rhombohedral ordered HgTe0.5S0.5 (R-3m, #166), in the unit cell of Pb2TeS by DFT-LDA -> N(E) within ~0.2 eV of E_F 0.594 states/eV per atom, average band velocity magnitude at E_F 4.486 10⁵ m/s, elastic stiffness coefficient c12 15.85 GPa, elastic stiffness coefficient c33 42.56 GPa, elastic stiffness coefficient c44 5.12 GPa
PtIn2 (Fm-3m), -1% biaxial strain in the (001) plane by r²SCAN -> N(E) within ~0.2 eV of E_F 0.364 states/eV per atom, average band velocity magnitude at E_F 11.85 10⁵ m/s, elastic strain energy 1.680 meV/atom, average of the two in-plane principal stresses (tension taken as positive) -1.253 GPa
rhombohedral PbZrTe3 (R3m, #160) by DFT-LDA -> N(E) within ~0.2 eV of E_F 0.290 states/eV per atom
hexagonal Ag2CuPb (P-6m2, #187), P = 4 GPa by r²SCAN -> N(E) within ~0.2 eV of E_F 0.322 states/eV per atom
hcp Ta by r²SCAN -> N(E) within ~0.2 eV of E_F 1.185 states/eV per atom, average band velocity magnitude at E_F 5.222 10⁵ m/s
orthorhombic CoFe (Cmmm, #65) by GGA-PBEsol -> N(E) within ~0.2 eV of E_F 0.886 states/eV per atom, average band velocity magnitude at E_F 3.539 10⁵ m/s, spin polarization P close to the Fermi level -65.20 %, highest spin moment of any atom 2.598 μB, energy relative to the Pmm2 phase -2.46 meV/atom; vs experiment: Fe0.5Co0.5 (alloy): ordered moment 2.9 μB (for Fe, neutron diffraction)
epsilon-Cu3Sn (Pmmn) by r2SCAN+D3(BJ) -> N(E) within ~0.2 eV of E_F 0.255 states/eV per atom
rhombohedral ZrTaC2 (R-3m, #166), -1% uniaxial strain parallel to [0001] by GGA-PBEsol -> N(E) within ~0.2 eV of E_F 0.280 states/eV per atom, average band velocity magnitude at E_F 7.220 10⁵ m/s, elastic strain energy 1.645 meV/atom, tension-positive uniaxial stress -4.493 GPa
L10 PdZn (P4/mmm), +0.8% uniaxial strain along [001] by GGA-PBEsol -> N(E) within ~0.2 eV of E_F 0.210 states/eV per atom, average band velocity magnitude at E_F 11.55 10⁵ m/s, elastic strain energy 0.128 meV/atom, tension-positive uniaxial stress 0.593 GPa
B2 RuAl, P = 6 GPa by SCAN -> N(E) within ~0.2 eV of E_F 0.731 states/eV per atom, average band velocity magnitude at E_F 5.992 10⁵ m/s
CoNiGe2 (Pmc21), +2.25% shear strain between [100] and [010] by GGA-PBE -> N(E) within ~0.2 eV of E_F 0.364 states/eV per atom, elastic strain energy 1.745 meV/atom, τ 1.830 GPa
Ga2NAs (P3m1), -2.4% biaxial strain in the (0001) plane by GGA-PBE -> N(E) within ~0.2 eV of E_F 0.147 states/eV per atom
rhombohedral Li2Ca4AgCd (R-3m, #166) by PBE+D3 -> N(E) within ~0.2 eV of E_F 0.921 states/eV per atom
monoclinic ordered Nb0.5Ta0.5O2 (Cm, #8) by DFT-LDA -> N(E) within ~0.2 eV of E_F 0.562 states/eV per atom
cubic TaMo (Pm-3m, #221), (111)-plane biaxial strain: +1.5% by revPBE -> N(E) within ~0.2 eV of E_F 0.675 states/eV per atom, average band velocity magnitude at E_F 7.062 10⁵ m/s, elastic strain energy 6.841 meV/atom, average of the two in-plane principal stresses (tension taken as positive) 4.276 GPa
Ti2CSe2 (I4/mmm), at 6 GPa by DFT-LDA (remark: doubtful) -> N(E) within ~0.2 eV of E_F 0.414 states/eV per atom